Simulation summary

Formula & Symmetry & Theory & Result \\
\hline
KMgAl3TiSi2O12 & C2 & r²SCAN & density 3.02 g/cm³; energy above competing phases 23 meV/atom; cohesive energy 6.21 eV/atom \\
Hf2N2Te & P42/nmc & r²SCAN & density 8.90 g/cm³; energy above competing phases -40 meV/atom; cohesive energy 6.60 eV/atom \\
W2RuN & P-6m2 & r²SCAN & density 16.06 g/cm³; energy above competing phases -16 meV/atom; cohesive energy 7.03 eV/atom; states at Fermi level 0.45 per eV per atom \\
Ba5Ge3 & I4/mcm & r²SCAN & density 4.92 g/cm³; energy above competing phases 23 meV/atom; cohesive energy 3.36 eV/atom; states at Fermi level 0.32 per eV per atom \\
Ti4GaGe3Sb3Te & P4/nmm & r²SCAN & density 7.09 g/cm³; energy above competing phases 71 meV/atom; cohesive energy 4.05 eV/atom; states at Fermi level 0.45 per eV per atom \\
NbSb & P63/mmc & r²SCAN & density 8.42 g/cm³; energy above competing phases 157 meV/atom; cohesive energy 4.69 eV/atom; states at Fermi level 0.42 per eV per atom \\
Hg3Ge23 & Pm-3n & r²SCAN+rVV10 & density 6.37 g/cm³; cohesive energy 3.64 eV/atom \\
Ca2MgSi2 & P4/mbm & r²SCAN & density 2.27 g/cm³; energy above competing phases 87 meV/atom; cohesive energy 3.50 eV/atom; states at Fermi level 0.46 per eV per atom \\